At the r²SCAN-D4/SMD//B3LYP-D4 level, Si–O bond cleavage by aqueous HF$_2$⁻ in the low-k organosilicate cluster model Si(OSiH$_3$)(CH$_3$)$_2$-OSiH$_3$ (1 M etchant, 3 more waters treated explicitly, associative channel) (remark: this method missed its lab check) shows a Gibbs free energy barrier at 25 °C (largest rise from the reactants or any preceding minimum) of 75.5 kJ/mol and a log10 of the Eyring rate constant per bond (s⁻¹) at 25 °C and 1 M etchant of -0.4.
At the PBE0-D3(BJ)/SMD//B3LYP-D4 level, HCl-mediated Si–O bond scission in the SiO$_2$ model cluster Si(OSiH$_3$)(OH)$_2$-OSiH$_3$ in water (microsolvated by 3 additional waters, 1 M etchant with its components preassociated, direct no-adduct channel other than the lowest identified) (remark: this method missed its lab check) shows a Gibbs free energy barrier at 25 °C (largest rise from the reactants or any preceding minimum) of 96.5 kJ/mol.
At the ωB97M-V/SMD//B3LYP-D4 level, the aqueous-phase F⁻ attack that cleaves the Si–N bond of the SiN_x model cluster Si(OH)$_3$-NH$_2$ (1 M etchant, 3 more waters treated explicitly, associative channel) (remark: this method missed its lab check; ωB97M-V's Si-N barriers are far below those from measured etch rates) shows a Gibbs free energy barrier at 25 °C (largest rise from the reactants or any preceding minimum) of 46.0 kJ/mol, a log10 of the Eyring rate constant per bond (s⁻¹) at 25 °C and 1 M etchant of 4.7 and a dilute-limit log k at 25 °C (k = second-order Eyring rate constant per bond in M⁻¹ s⁻¹) of 4.7.
According to LC-ωPBE-D3(BJ)/SMD//B3LYP-D4, the Si-N bond-breaking reaction in wet etching of silicon nitride by aqueous HF plus H$_3$O⁺ (cluster model SiF$_3$-NH$_2$) (3 further explicit waters, etchant at 1 mol/L, its parts already together, a second alternative to the lowest path found, associative path) (remark: this method missed its lab check; rough, as a constrained structure stands in for a saddle; ωB97M-V's Si-N barriers are far below those from measured etch rates) has a Gibbs free energy barrier at 25 °C (largest rise from the reactants or any preceding minimum) of 80.8 kJ/mol.
According to PBE0-D3(BJ)/SMD//B3LYP-D4, F⁻ attack on a Si(OSiH$_3$)$_2$F-OSiH$_3$ cluster representing SiO$_2$ with Si–O bond rupture in aqueous medium (3 extra explicit H2O, [etchant] = 1 M, associative alternative to the lowest pathway found) (remark: this method missed its lab check) has a Gibbs free energy barrier at 25 °C (largest rise from the reactants or any preceding minimum) of 85.4 kJ/mol.
At the DLPNO-CCSD(T)/CBS//B3LYP-D4 plus ωB97M-V/SMD solvation level, the aqueous cleavage of the Si-N bond of Si(NH2)2(OH)-NHSiH3 (a cluster model of silicon nitride) by OH⁻ (no further explicit waters, etchant at 1 mol/L, associative path) (remark: this method missed its lab check; with so few waters the separated reactants lie too high, so the etchant seems too reactive; ωB97M-V's Si-N barriers are far below those from measured etch rates) shows a Gibbs free energy barrier at 25 °C (largest rise from the reactants or any preceding minimum) of 72.5 kJ/mol and a log10 of the Eyring rate constant per bond (s⁻¹) at 25 °C and 1 M etchant of 0.1.
According to LC-ωPBE-D3(BJ)/SMD//B3LYP-D4, the aqueous cleavage of the Zn-O bond of Zn(OH)(H2O)2-OSn(OH)3 (a cluster model of an oxide of In, Ga, Zn or Sn, such as IGZO or ITO) by acid hydrolysis with H3O⁺ (reactants plus 3 explicit H2O, etchant conc. 1 M, hydrolysis route) (remark: this method missed its lab check; a structure keeps a stray imaginary mode; the metal has fewer neighbors than in many solids, so may react far more easily than its film; the metal may hold too few waters; ωB97M-V's barriers on metals are below measured ones; forms with a further bridge, which can be much lower, were left out) has a Gibbs free energy barrier at 25 °C (largest rise from the reactants or any preceding minimum) of 34.2 kJ/mol and a log10 of the Eyring rate constant per bond (s⁻¹) at 25 °C and 1 M etchant of 6.8.
At the PBE0-D3(BJ)/SMD//B3LYP-D4 level, the aqueous cleavage of the Si-O bond of SiF2-O in the ring SiF2O(SiH2O)2 (a cluster model of strained SiO2) by acid hydrolysis with H3O⁺ (3 extra explicit H2O, [etchant] = 1 M, associative alternative to the lowest pathway found) (remark: this method missed its lab check; probably too high, as the hydronium must stay beside the bond) shows a Gibbs free energy barrier at 25 °C (largest rise from the reactants or any preceding minimum) of 82.3 kJ/mol.
At the LC-ωPBE-D3(BJ)/SMD//B3LYP-D4 level, the Sn–O scission reaction between HF and a water-solvated tin silicate cluster (Sn(OH)$_3$-OSi(OH)$_3$) (pathway with the entering group first bound to the metal, at 1 M etchant with 3 more explicit waters) (remark: this method missed its lab check; the metal has fewer neighbors than in many solids, so may react far more easily than its film; the metal may hold too few waters; ωB97M-V's barriers on metals are below measured ones; forms with a further bridge, which can be much lower, were left out) shows a Gibbs energy of activation at 25 °C taken as the largest increase from the reactants or any preceding minimum on or off the reaction path of 48.5 kJ/mol and a log10 of the Eyring rate constant per bond (s⁻¹) at 25 °C and 1 M etchant of 4.3.
According to PBE0-D3(BJ)/SMD//B3LYP-D4, NH$_3$-facilitated water attack on cluster-modeled WO$_3$ (WO$_2$(OH)-OWO$_2$OH) with W-O bond rupture in an aqueous medium (reactants plus 3 explicit H2O, etchant conc. 1 M, hydrolysis route) (remark: this method missed its lab check; the metal has fewer neighbors than in many solids, so may react far more easily than its film; the metal may hold too few waters; ωB97M-V's barriers on metals are below measured ones; forms with a further bridge, which can be much lower, were left out) has a Gibbs free energy barrier at 25 °C (largest rise from the reactants or any preceding minimum) of 36.9 kJ/mol and a log10 of the Eyring rate constant per bond (s⁻¹) at 25 °C and 1 M etchant of 6.3.
According to ωB97M-V/SMD//B3LYP-D4, Si–H bond cleavage in Si(OH)F$_2$-H by F⁻ in aqueous solution (1 M etchant, 3 more waters treated explicitly, associative channel) (remark: this method missed its lab check) has a Gibbs free energy barrier at 25 °C (largest rise from the reactants or any preceding minimum) of 98.5 kJ/mol, a log10 of the Eyring rate constant per bond (s⁻¹) at 25 °C and 1 M etchant of -4.5 and a dilute-limit log k at 25 °C (k = second-order Eyring rate constant per bond in M⁻¹ s⁻¹) of -2.1.
At the r²SCAN-D4/SMD//B3LYP-D4 level, the Si(NH$_2$)$_2$(OH)-NH$_2$ + HF reaction in water (Si–N bond breaking, silicon nitride cluster model) (3 extra explicit H2O, [etchant] = 1 M, associative alternative to the lowest pathway found) (remark: this method missed its lab check; ωB97M-V's Si-N barriers are far below those from measured etch rates) shows a Gibbs free energy barrier at 25 °C (largest rise from the reactants or any preceding minimum) of 24.9 kJ/mol.
At the ωB97M-V/SMD//B3LYP-D4 level, the aqueous cleavage of the Si-Si bond of SiH2(OH)-SiH2SiH3 (a cluster model of silicon) by water (3 further explicit waters, in pure water, an alternative to the lowest path found, associative path) (remark: this method missed its lab check) shows a Gibbs free energy barrier at 25 °C (largest rise from the reactants or any preceding minimum) of 96.6 kJ/mol.
At the LC-ωPBE-D3(BJ)/SMD//B3LYP-D4 level, the Ge(SiH$_3$)(OH)$_2$-SiH$_3$ + HO$_2$⁻ reaction in aqueous solution (Ge–Si bond oxidation, SiGe cluster model) (3 further explicit waters, etchant at 1 mol/L, a second alternative to the lowest path found, multistep oxidation) (remark: this method missed its lab check; rough, as a constrained structure stands in for a saddle; ωB97M-V's barriers for Ge and SiGe are far above those from measured etch rates) shows a Gibbs free energy barrier at 25 °C (largest rise from the reactants or any preceding minimum) of 60.2 kJ/mol.
According to ωB97M-V/C-PCM//B3LYP-D4, the aqueous cleavage of the Si-O bond of Si(OSi(OH)3)(OH)2-OSi(OH)3 (a cluster model of SiO2) by HF (3 further explicit waters, etchant at 1 mol/L, associative path) (remark: this method missed its lab check) has a Gibbs free energy barrier at 25 °C (largest rise from the reactants or any preceding minimum) of 57.5 kJ/mol and a log10 of the Eyring rate constant per bond (s⁻¹) at 25 °C and 1 M etchant of 2.7.
According to ωB97M-V/SMD//B3LYP-D4, the aqueous-phase H$_2$O$_2$ oxidation of the Ge-Ge bond in a Ge(GeH$_3$)(SiH$_3$)(OH)-GeH$_3$ cluster representing SiGe (3 additional explicit water molecules, 1 M etchant, stepwise oxidation) (remark: this method missed its lab check; ωB97M-V's barriers for Ge and SiGe are far above those from measured etch rates) has a Gibbs free energy barrier at 25 °C (largest rise from the reactants or any preceding minimum) of 152.4 kJ/mol, a log10 of the Eyring rate constant per bond (s⁻¹) at 25 °C and 1 M etchant of -13.9 and a dilute-limit log k at 25 °C (k = second-order Eyring rate constant per bond in M⁻¹ s⁻¹) of -13.9.
At the LC-ωPBE-D3(BJ)/SMD//B3LYP-D4 level, the aqueous cleavage of the Si-O bond of Si(OSiH3)2(CH3)-OSiH3 (a cluster model of a low-k organosilicate) by HF2⁻ (3 further explicit waters, etchant at 1 mol/L, associative path) (remark: this method missed its lab check) shows a Gibbs free energy barrier at 25 °C (largest rise from the reactants or any preceding minimum) of 71.8 kJ/mol and a log10 of the Eyring rate constant per bond (s⁻¹) at 25 °C and 1 M etchant of 0.2.
According to PBE0-D3(BJ)/SMD//B3LYP-D4, Ge–Ge scission by HF in aqueous media (germanium modeled as the Ge(OH)$_3$–GeH$_3$ cluster) (3 extra explicit H2O, [etchant] = 1 M, associative alternative to the lowest pathway found) (remark: this method missed its lab check; ωB97M-V's barriers for Ge and SiGe are far above those from measured etch rates) has a Gibbs free energy barrier at 25 °C (largest rise from the reactants or any preceding minimum) of 159.3 kJ/mol.
According to LC-ωPBE-D3(BJ)/SMD//B3LYP-D4, the aqueous oxidation of the Ge-H bond of Ge(SiH3)2F-H (a cluster model of SiGe) by peracetic acid (3 further explicit waters, etchant at 1 mol/L, an alternative to the lowest path found, one-step oxidation) (remark: this method missed its lab check; ωB97M-V's barriers for Ge and SiGe are far above those from measured etch rates) has a Gibbs free energy barrier at 25 °C (largest rise from the reactants or any preceding minimum) of 150.7 kJ/mol.
According to ωB97M-V/C-PCM//B3LYP-D4, the aqueous cleavage of the Si-N bond of Si(NHSiH3)2F-NHSiH3 (a cluster model of silicon nitride) by NH3 (3 further explicit waters, etchant at 1 mol/L, an alternative to the lowest path found, associative path) (remark: this method missed its lab check; ωB97M-V's Si-N barriers are far below those from measured etch rates) has a Gibbs free energy barrier at 25 °C (largest rise from the reactants or any preceding minimum) of 78.1 kJ/mol.
At the LC-ωPBE-D3(BJ)/SMD//B3LYP-D4 level, the oxidation of the In–Sb bond in the InSb cluster model InCl$_2$(H$_2$O)-SbH$_2$ by Br$_2$ in aqueous solution (alternative path (not the lowest found) via multi-step oxidation, 3 extra explicit waters, 1 M etchant) (remark: this method missed its lab check; rough, as a constrained structure stands in for a saddle; the vibrations don't confirm a saddle; the metal has fewer neighbors than in many solids, so may react far more easily than its film; the metal may hold too few waters; ωB97M-V's barriers on metals are below measured ones) shows a Gibbs free energy barrier at 25 °C (largest rise from the reactants or any preceding minimum) of 46.6 kJ/mol.
According to PBE0-D3(BJ)/SMD//B3LYP-D4, HCl-mediated In–O bond scission in the In$_2$O$_3$ model cluster InF$_2$(H$_2$O)-OIn(OH)$_2$(H$_2$O) in water (alternative to the lowest reaction path found, bond from metal to entering group formed first, 3 extra explicit waters, c(etchant) = 1 mol/L, etchant fragments already together) (remark: this method missed its lab check; the metal has fewer neighbors than in many solids, so may react far more easily than its film; the metal may hold too few waters; ωB97M-V's barriers on metals are below measured ones; forms with a further bridge, which can be much lower, were left out) has a Gibbs free energy barrier at 25 °C (largest rise from the reactants or any preceding minimum) of 48.2 kJ/mol.
According to r²SCAN-D4/SMD//B3LYP-D4, the reaction of the SiO$_2$ model cluster Si(OH)$_3$-OSi(OH)$_3$ with two molecules of HF in water that breaks the Si–O bond (3 extra explicit H2O, [preassociated etchant] = 1 M, associative mechanism) (remark: this method missed its lab check) has a Gibbs free energy barrier at 25 °C (largest rise from the reactants or any preceding minimum) of 42.7 kJ/mol and a log10 of the Eyring rate constant per bond (s⁻¹) at 25 °C and 1 M preassociated etchant of 5.3.
At the ωB97M-V/SMD//B3LYP-D4 level, F⁻ attack on a Ti(OH)$_2$F-OTi(OH)$_3$ cluster representing TiO$_2$ with Ti–O bond rupture in aqueous medium (pathway with the entering group first bound to the metal, at 1 M etchant with 3 more explicit waters) (remark: this method missed its lab check; the metal has fewer neighbors than in many solids, so may react far more easily than its film; the metal may hold too few waters; ωB97M-V's barriers on metals are below measured ones; forms with a further bridge, which can be much lower, were left out) shows a Gibbs free energy barrier at 25 °C (largest rise from the reactants or any preceding minimum) of 46.2 kJ/mol and a log10 of the Eyring rate constant per bond (s⁻¹) at 25 °C and 1 M etchant of 4.7.
According to ωB97M-V/C-PCM//B3LYP-D4, the aqueous cleavage of the Hf-N bond of Hf(NH2)3-NHHf(NH2)3 (a cluster model of a nitrogen-rich nitride of Hf) by HF (3 further explicit waters, etchant at 1 mol/L, a path on which the metal first binds the new group) (remark: this method missed its lab check; the metal has fewer neighbors than in many solids, so may react far more easily than its film; the metal may hold too few waters; ωB97M-V's barriers on metals are below measured ones; forms with a further bridge, which can be much lower, were left out) has a Gibbs energy of activation at 25 °C taken as the largest increase from the reactants or any preceding minimum on or off the reaction path of 56.7 kJ/mol and a log10 of the Eyring rate constant per bond (s⁻¹) at 25 °C and 1 M etchant of 2.9.
At the r²SCAN-D4/SMD//B3LYP-D4 level, Si–C bond cleavage by aqueous OH⁻ in the low-k organosilicate cluster model Si(CH$_3$)$_2$(OH)-CH$_3$ (3 extra explicit H2O, [etchant] = 1 M, associative alternative to the lowest pathway found) (remark: this method missed its lab check) shows a Gibbs free energy barrier at 25 °C (largest rise from the reactants or any preceding minimum) of 144.9 kJ/mol.
At the ωB97M-V/SMD//B3LYP-D4 level, the aqueous cleavage of the Si-N bond of Si(NH2)2(OH)-NHSiH3 (a cluster model of silicon nitride) by H2F3⁻ (3 further explicit waters, etchant at 1 mol/L, an alternative to the lowest path found, associative path) (remark: this method missed its lab check; ωB97M-V's Si-N barriers are far below those from measured etch rates) shows a Gibbs free energy barrier at 25 °C (largest rise from the reactants or any preceding minimum) of 49.7 kJ/mol.
According to r²SCAN-D4/SMD//B3LYP-D4, Ge–Ge scission by HF in aqueous media (germanium modeled as the GeH$_2$(GeH$_3$)–GeH$_3$ cluster) (3 extra explicit H2O, [etchant] = 1 M, direct route, no adduct) (remark: this method missed its lab check; ωB97M-V's barriers for Ge and SiGe are far above those from measured etch rates) has a Gibbs free energy barrier at 25 °C (largest rise from the reactants or any preceding minimum) of 153.8 kJ/mol and a log10 of the Eyring rate constant per bond (s⁻¹) at 25 °C and 1 M etchant of -14.2.
At the DLPNO-CCSD(T)/CBS//B3LYP-D4 plus ωB97M-V/SMD solvation level, the splitting of the silicon model compound Si(SiH$_3$)$_2$(OH)-SiH$_3$ at the Si-Si bond by HF in water (1 further explicit water, etchant at 1 mol/L, associative path) (remark: this method missed its lab check; a lower path may exist) shows a Gibbs free energy barrier at 25 °C (largest rise from the reactants or any preceding minimum) of 151.2 kJ/mol and a log10 of the Eyring rate constant per bond (s⁻¹) at 25 °C and 1 M etchant of -13.7.
At the ωB97M-V/SMD//B3LYP-D4 level, H$_3$PO$_4$-mediated Ge–O bond scission in the GeO$_2$ model cluster GeCl$_3$-OGeH$_3$ in water (1 M etchant, 3 more waters treated explicitly, associative channel) (remark: this method missed its lab check) shows a Gibbs free energy barrier at 25 °C (largest rise from the reactants or any preceding minimum) of 57.8 kJ/mol, a log10 of the Eyring rate constant per bond (s⁻¹) at 25 °C and 1 M etchant of 2.7 and a dilute-limit log k at 25 °C (k = second-order Eyring rate constant per bond in M⁻¹ s⁻¹) of 2.7.
At the ωB97M-V/C-PCM//B3LYP-D4 level, Si-O scission by HF with H$_3$PO$_4$ (aqueous, SiO$_2$ modeled as the cluster Si(OSiH$_3$)$_2$(OH)-OSiH$_3$) (3 extra explicit H2O, [preassociated etchant] = 1 M, associative mechanism) (remark: this method missed its lab check) shows a Gibbs free energy barrier at 25 °C (largest rise from the reactants or any preceding minimum) of 68.3 kJ/mol and a log10 of the Eyring rate constant per bond (s⁻¹) at 25 °C and 1 M preassociated etchant of 0.8.
According to ωB97M-V/C-PCM//B3LYP-D4, the aqueous cleavage of the Si-H bond of Si(SiH3)(PH2)(OH)-H (a cluster model of silicon with phosphorus) by water (associative pathway in pure water, 3 extra explicit H2O) (remark: this method missed its lab check) has a Gibbs free energy barrier at 25 °C (largest rise from the reactants or any preceding minimum) of 107.0 kJ/mol and a log10(k$_{Eyring}$/s⁻¹) per bond at 25 °C in pure water of -6.0.